Within r²SCAN+rVV10, monoclinic (P21/c) HfO2 (clamped to the polar phase's (011) plane at +2% biaxial strain, in its own lowest orientation) is found to have a mean Hf charge state from Bader partitioning, positive for electron loss of 2.72 e and a mean O charge state from Bader partitioning, positive for electron loss of -1.36 e. Within r²SCAN+rVV10, tetragonal (P42/nmc) Hf0.5Zr0.5O2 (clamped to the polar phase's (111) plane at +1% biaxial strain, in its own lowest orientation, one quasi-random Hf16Zr16O64 cell) is found to have a mean Hf charge state from Bader partitioning, positive for electron loss of 2.74 e, a mean Zr charge state from Bader partitioning, positive for electron loss of 2.70 e and a mean O charge state from Bader partitioning, positive for electron loss of -1.36 e.